DFT results

BiInO4 (Cmcm, no. 63) by r2SCANh => calculated band gap 1.31 eV
ordered ScTe0.5Se0.5 (P-6m2, no. 187), ε = +4.5% along [0001], all other strain components zero by HSEsol => calculated band gap 0.00 eV